Calculated properties

| Crystal | Case | Theory | Remark | Log10 of the equilibrium fractional coverage by the intact molecule, ignoring reactions (400 °C) |
|---|---|---|---|---|
| a-SiO2 (4.1 OH/nm²) | MoO2Cl2 adsorbed on a full inhibitor layer of pivalic acid (bound by tBuCOOH + OH* → C5H9O2* + H2O; 2.8 per nm²), surface cell area 1.45 nm², p = 10 Pa | transition-state theory on HSE06-D3(BJ)//r2SCAN+rVV10 | not checked against measurements; one patch of a glass that a learned potential made; the slab has a lower form; with estimated vibrations | -8.4 |